Computed values

Calculations on Au on Si's site in diamond cubic Si [Fd-3m] (charge +1, spin 1, about Cs symmetry, nucleus: Si with 4 Si at 2.34 to 2.36 Å, 3.88 Å from the atom with the most spin, mean of 2 alike) with HSE06 hybrid DFT (remark: the ground state is unsure) yield a N↑ − N↓ in the atom's Voronoi cell of 0.037 electrons, a local s-channel spin population (PAW-sphere projection) of 0.001 electrons, a PAW-sphere p spin population of the atom of 0.012 electrons and an integrated d spin density inside the atomic PAW sphere of 0.003 electrons.